Simulation summary

monoclinic Li₂In₂GeSe₆ in Cc, monoclinic | rev-vdW-DF2 | formation energy -0.68 eV per atom
FePS3 in C2/m | DFT (PBE) | formation energy -0.26 eV per atom